Computed values

compound	symmetry	system	theory	remark	result
rutile TiO$_{2}$	P4$_{2}$/mnm, tetragonal	O monovacancy neighboring a Mg-on-Ti substitution, charge +1, spin 1/2, about C1 symmetry, nucleus: O with 3 Ti at 1.92 to 2.10 Å, 2.59 Å from the atom with the most spin	HSE06	this charge is never the stable one	principal ¹⁷O hyperfine value (smallest in size) -1.72 MHz; principal ¹⁷O hyperfine value (middle in size) -2.30 MHz; principal ¹⁷O hyperfine value (largest in size) -29.2 MHz; core-polarization part of the isotropic ¹⁷O hyperfine coupling 7.67 MHz
bare (10-10) facet of hexagonal wurtzite ZnO	-	surface O atom (bonded to Zn, and to Si of the adsorbate; 1.3 Å above the adsorbate-free surface's top heavy atom) beside the adsorbed product of the step SiH3* → SiH2* + H* (earlier: SiH3(NiPr2) dissociates at its bond to NiPr2), surface coverage 0.75 nm⁻²	r2SCAN+rVV10	the product may have lower forms	bond length O-Zn 1.93 Å; bond length O-Si (to the adsorbate) 1.59 Å
the aqueous cleavage of the Si-O bond of Si(OH)2F-OSi(OH)3 (a cluster model of SiO2) by HF2⁻	-	4 further explicit waters, etchant at 1 mol/L, associative path	PBE0-D3(BJ)/SMD//B3LYP-D4	this method missed its lab check; the vibrations don't confirm a saddle	Gibbs energy of the second transition state relative to the separated reactants (Si-O breaks and H transfer, 25 °C) 29.9 kJ/mol
W(110) (clean)	-	band of the symmetric Mo-C stretch of C bonded to Mo and O (one mode per cell) at the reacting site after the step Mo(CO)6 → Mo(CO)5* + CO*, 1.1 nm² surface cell	rev-vdW-DF2	the product may have lower forms	mean length of the stretching bonds 2.039 Å